First-principles data

AgFe5NiPt3 (Pmm2) by PET-OMat-S (machine-learned potential) → elastic Debye temperature 383.3 K
CdHK2Sb (P21/m) by PBEsol → elastic Debye temperature 184.4 K
LaLu3N6Y2 (C2/m) by PBEsol → elastic Debye temperature 496.0 K
NbRhTaTi (P4mm) by PBEsol → elastic Debye temperature 335.1 K
GaIn2Sb3 (C2/m) by r2SCAN (remark: doubtful: it relaxed to a cell whose proportions differ from the given one's by over 8%) → elastic Debye temperature 190.3 K
Hf2In (P21/m) by r2SCAN → elastic Debye temperature 250.6 K
As4BeGeSiZn (I-4) by PET-MAD-S 1.6 (machine-learned potential) → elastic Debye temperature 382.7 K
Ge2Hf2Pt (C2/m) by PBEsol → elastic Debye temperature 278.8 K
Cu2RhSc (I4/mmm) by PBEsol → elastic Debye temperature 390.4 K
Ag2Au3Sn2 (C2/m) by PBEsol → elastic Debye temperature 136.6 K
MoRu2Ni2 (Fmm2) by PBEsol → elastic Debye temperature 472.6 K
Cd2LaMg4Y (P4/mmm) by SevenNet-0 (machine-learned potential) → elastic Debye temperature 174.9 K
MgIn2Ga (I-4m2) by PBEsol → elastic Debye temperature 151.3 K
CSi8Sn (R3m) by PET-MAD-S 1.6 (machine-learned potential) → elastic Debye temperature 489.8 K
Al2GaRhSc3Sn2 (Amm2) by r2SCAN → elastic Debye temperature 395.2 K
CuIn4Ir (P4/mmm) by PET-MAD-S 1.6 (machine-learned potential) → elastic Debye temperature 209.2 K